{"formula": "monoclinic HfO2", "sg": "P21/c", "case": "Ca on Hf's site next to N on O's site, charge 0, spin 1/2, on the O site with 3 Hf at a mean 2.08 Å, about C1 symmetry, nucleus: Ca with 6 O at 2.18 to 2.38 Å and 1 N at 2.43 Å, part of the defect, 2.43 Å from the atom with the most spin", "xc": "PBEsol on HSE06 geometries", "quadrupole coupling eQVzz/h of ⁴³Ca [MHz]": -3.67, "net spin on the atom (in its Voronoi cell) [electrons]": 0.031}